{"compound": "gas-phase oxidative addition IrCp(CO) + HBr → IrHCpBr(CO)", "method": "ωB97X-D3(BJ)", "Hirshfeld charge on the Ir in the product [e]": 0.13}
{"compound": "gas-phase oxidative addition Ir(acac)(cod) + N2H4 → Ir(acac)(NH2)2(cod)", "system": "acac: acetylacetonate, cod: 1,5-cyclooctadiene", "method": "ωB97X-D3(BJ)", "Hirshfeld charge on the Ir in the product [e]": 0.38}